First-principles data

r²SCAN gives Ag2Sn2Te3 [P21/c] an electronic DOS in a window of about ±0.4 eV centered on the Fermi energy of 0.218 states/eV per atom.